Computed values

crystal, space group, case, theory, remark, result
rhombohedral ordered Hg0.2Zn0.8Te, "R3m, No. 160", "under uniaxial strain of +3% in the [1-100] direction, other dimensions fixed", HSE, -, lowest optical phonon frequency at Γ (imaginary shown as negative) 23.77 cm-1
cubic CaTiF6 (calcium hexafluorotitanate), "Fm-3m, No. 225", -, GGA-PBEsol, -, lowest optical phonon frequency at Γ (imaginary shown as negative) 21.31 cm-1
MgZn4S2Se3, R3m, -, r²SCAN, -, lowest optical phonon frequency at Γ (imaginary shown as negative) 37.38 cm-1
tetragonal LaTi2Si2N, "I4/mmm, No. 139", -, GGA-PBEsol, -, lowest optical phonon frequency at Γ (imaginary shown as negative) 107.3 cm-1; phonon-limited in-plane resistivity ρ_ab at room temperature 97.88 μΩ cm; e-ph resistivity at room temperature (I ∥ c) 80.24 μΩ cm; electron-phonon coupling constant λ 0.794; mean free path of electrons at room temperature 1.885 nm
rhombohedral ordered Sc0.5Al0.5N, "R3m, No. 160", (0001) in-plane biaxial strain of +1%, PET-OMAD-S (machine-learned potential), -, "lowest optical phonon frequency at Γ (imaginary shown as negative) 169.3 cm-1; lattice thermal conductivity at room temperature, averaged over x, y and z 73.81 W m⁻¹ K⁻¹; lattice thermal conductivity perpendicular to the c axis at room temperature 85.11 W m⁻¹ K⁻¹; c-axis component of the lattice thermal conductivity tensor at room temperature 51.19 W m⁻¹ K⁻¹; mean phonon thermal conductivity κ_ph at room temperature, excluding phonon-isotope scattering 73.87 W m⁻¹ K⁻¹"
monoclinic PbCdSn2Se4, "P2/m, No. 10", "(001) biaxial strain, ε_∥ = +1.6%, ε_⊥ = 0", r²SCAN, -, lowest optical phonon frequency at Γ (imaginary shown as negative) -41.75 cm-1
tetragonal GdAgO, "P4/nmm, No. 129", -, GGA-PBEsol, -, lowest optical phonon frequency at Γ (imaginary shown as negative) 44.32 cm-1
MgSn2Bi2, Cmc21, on the lattice of MgSn2Sb2, r²SCAN, -, lowest optical phonon frequency at Γ (imaginary shown as negative) 17.01 cm-1
monoclinic Cu3AsTe2Se2, "C2, No. 5", [001] axis strained uniaxially by +1%, r²SCAN, -, lowest optical phonon frequency at Γ (imaginary shown as negative) 58.52 cm-1
rhombohedral F (fluorine), "R-3m, No. 166", at 1 GPa, SevenNet-l3i5+D3(BJ) (machine-learned potential), -, lowest optical phonon frequency at Γ (imaginary shown as negative) -136.6 cm-1
monoclinic ordered In0.25Ga0.75P, "Pm, No. 6", at 1.5 GPa, GGA-PBEsol, -, lowest optical phonon frequency at Γ (imaginary shown as negative) 53.22 cm-1
tetragonal Sc2ZnAl, "P4/mmm, No. 123", (110) in-plane biaxial strain of +3%, r²SCAN, -, lowest optical phonon frequency at Γ (imaginary shown as negative) 139.9 cm-1
cubic Co7Cu, "Fm-3m, No. 225", -, GGA-PBEsol, -, lowest optical phonon frequency at Γ (imaginary shown as negative) 122.7 cm-1
orthorhombic ordered TlI0.5Cl0.5, "Amm2, No. 38", (001) in-plane biaxial strain of -0.5%, DFT-LDA, -, lowest optical phonon frequency at Γ (imaginary shown as negative) 21.51 cm-1
cubic GaTaO4 (gallium tantalate), "F-43m, No. 216", -, r²SCAN, -, lowest optical phonon frequency at Γ (imaginary shown as negative) 19.16 cm-1; one-third of the trace of the high-frequency dielectric tensor 2.248; directionally averaged long-wavelength refractive index 1.499; Δn (n_e − n_o) 0.000
BaMg2AgZn, I4mm, -, r²SCAN, -, lowest optical phonon frequency at Γ (imaginary shown as negative) 83.78 cm-1
trigonal GeSi2, "P-3m1, No. 164", (0001) in-plane biaxial strain of +1.5%, r²SCAN, -, "lowest optical phonon frequency at Γ (imaginary shown as negative) 76.45 cm-1; lattice thermal conductivity at room temperature, averaged over x, y and z 72.08 W m⁻¹ K⁻¹; lattice thermal conductivity perpendicular to the c axis at room temperature 78.89 W m⁻¹ K⁻¹; c-axis component of the lattice thermal conductivity tensor at room temperature 58.45 W m⁻¹ K⁻¹; mean phonon thermal conductivity κ_ph at room temperature, excluding phonon-isotope scattering 83.57 W m⁻¹ K⁻¹"
3R graphite (carbon), -, under +2.25% shear between [1-100] and [11-20], DFT-LDA, -, lowest optical phonon frequency at Γ (imaginary shown as negative) 880.9 cm-1
monoclinic Sr4AsI5, "C2/m, No. 12", -, GGA-PBEsol, -, lowest optical phonon frequency at Γ (imaginary shown as negative) 25.59 cm-1
ZnCdO2, P4/mmm, +1.2% uniaxial strain along [001], r²SCAN, -, lowest optical phonon frequency at Γ (imaginary shown as negative) -127.5 cm-1
monoclinic HfMo2PtS8, "C2/m, No. 12", -, SevenNet-0 (machine-learned potential), -, lowest optical phonon frequency at Γ (imaginary shown as negative) -97.24 cm-1
tetragonal Sc3RhZn2, "P4/mmm, No. 123", in the Y3RhZn2 lattice, HSE, -, lowest optical phonon frequency at Γ (imaginary shown as negative) 63.17 cm-1
monoclinic Li2ThSnSe4, "P2/m, No. 10", (001) in-plane biaxial strain of -1%, GGA-PBEsol, -, lowest optical phonon frequency at Γ (imaginary shown as negative) 37.40 cm-1
rhombohedral Ga2B2As3Sb, "R3m, No. 160", -, DFT-LDA, -, lowest optical phonon frequency at Γ (imaginary shown as negative) 51.71 cm-1
GaBr2I, P-1, at 2 GPa, r²SCAN+D3(BJ), -, lowest optical phonon frequency at Γ (imaginary shown as negative) 39.72 cm-1
monoclinic LuWO4, "P2/c, No. 13", at 15 GPa, r²SCAN, -, lowest optical phonon frequency at Γ (imaginary shown as negative) 107.9 cm-1
IrCuSn4, P4/mmm, -, PET-OMat-S (machine-learned potential), -, lowest optical phonon frequency at Γ (imaginary shown as negative) 61.60 cm-1
orthorhombic GaAl3P3Sb, "Pmm2, No. 25", -, r²SCAN+D4, -, lowest optical phonon frequency at Γ (imaginary shown as negative) 71.84 cm-1
hexagonal SrTe (strontium telluride), "P6_3/mmc, No. 194", at 3 GPa, GGA-PBEsol, -, lowest optical phonon frequency at Γ (imaginary shown as negative) 90.10 cm-1
tetragonal CdAs2 (cadmium diarsenide), "I4_122, No. 98", -, BLYP+D3(BJ)-ATM, -, lowest optical phonon frequency at Γ (imaginary shown as negative) 42.30 cm-1
corundum-type vanadium sesquioxide, "R-3c, No. 167", [0001] axis strained uniaxially by +1.6%, GGA-PBEsol, doubtful, lowest optical phonon frequency at Γ (imaginary shown as negative) 230.6 cm-1
tetragonal ordered Sn0.1Ge0.3Si0.6, "I-4m2, No. 119", [110] axis strained uniaxially by -3%, PET-MAD-S 1.6 (machine-learned potential), -, lowest optical phonon frequency at Γ (imaginary shown as negative) 67.26 cm-1